Calculated properties

With r²SCAN, we obtain for Co7Ge2 in P-3m1 a density of 9.10 g/cm³, an energy above competing phases of 43 meV/atom, a cohesive energy of 4.54 eV/atom and a states at Fermi level of 0.71 per eV per atom.
Calculations on Mg3ZnSe4 in I-42m with r2SCAN+rVV10 yield a density of 3.75 g/cm³, an energy above competing phases of 29 meV/atom and a cohesive energy of 3.53 eV/atom.
Calculations on Lu2AcS4 in Cmcm with r²SCAN yield a density of 7.08 g/cm³, an energy above competing phases of 9 meV/atom, a cohesive energy of 5.77 eV/atom and a states at Fermi level of 0.26 per eV per atom.
With r²SCAN, we obtain for cubic perovskite RbTaO3 a density of 7.96 g/cm³, an energy above competing phases of 24 meV/atom and a cohesive energy of 6.25 eV/atom.